* ZnTe (F-43m): PBEsol+D3(BJ)-ATM GH 24.57 GPa, isotropic Young's modulus in the Voigt–Reuss–Hill (VRH) scheme 64.20 GPa, elastic stiffness coefficient c11 76.09 GPa, elastic stiffness coefficient c12 44.89 GPa, elastic stiffness coefficient c44 33.32 GPa, νH 0.306 [experimental value: shear modulus = 23.5 GPa, Young's modulus = 61.1 GPa, C11 = 71.3 GPa (300 K), C12 = 40.8 GPa (zincblende, 298 K), C44 = 31.15 GPa (cubic, single crystal, 298 K, constant E), Poisson's ratio = 0.3]